Computed values

At the BEEF-vdW level, the (110) surface of Ag$_{8}$Ni in I4/mmm (18.0 Å film) shows a work function of 4.49 eV.